DFT results

LaV3SiBi (Amm2); r2SCAN; D_calc: 7.06 g/cm^3; E_hull (compound itself excluded from the hull): 40 meV per atom; cohesive energy (E_coh): 4.89 eV atom⁻¹; electronic density of states at the Fermi level N(EF): 0.80 per eV per atom
PdC (P3); r²SCAN+rVV10 (remark: the magnetic order is undecided); magnetic moment: 0.2 Bohr magnetons per atom